rev-vdW-DF2 gives Zr [Fm-3m] (remark: doubtful: it includes the strain energy of another functional's geometry) an energy relative to the P6/mmm phase of 41.92 meV atom⁻¹.
r²SCAN predicts that tungsten(VI) sulfide [P4/ncc, no. 130] (remark: doubtful: it includes the strain energy of another functional's geometry) has an energy relative to the P6/mmm phase of -324.8 meV atom⁻¹.
SevenNet-l3i5 (machine-learned potential) gives Mg$_{2}$Bi [P-6m2, no. 187] (remark: doubtful: it relaxed to a cell whose proportions differ from the given one's by over 8%) an energy relative to the P6/mmm phase of -52.32 meV atom⁻¹.
r²SCAN predicts that face-centered cubic quicksilver (remark: doubtful: it includes the strain energy of another functional's geometry) has an energy relative to the P6/mmm phase of 22.35 meV atom⁻¹.
PET-OMat-S (machine-learned potential) predicts that Ti [Im-3m] has an energy relative to the P6/mmm phase of 106.0 meV atom⁻¹.